Computed values

vdW-DF-C09 run on Sb3GaSe2S2Te2 (Cm) (remark: doubtful: the cell and its end members may not have kept one structure) finished: energy of mixing from Sb3GaSe4Te2 and Sb3GaS4Te2 in the Cm structure = 17.49 meV/atom
vdW-DF-C09 run on monoclinic Sb3GaSeS3Te2 (Cm) finished: energy of mixing from Sb3GaSe4Te2 and Sb3GaS4Te2 in the Cm structure = 12.80 meV/atom